Si hopping along Si¹⁺-O-Si⁴⁺ at a Si(110)/SiO2 interface, model A (across 28: Si-O-Si 150°) at +1.7% strain by HSE06 (VASP, on a learned potential's structure, mesh: 2) -> hop reaction energy (E_FS − E_IS) 1.14 eV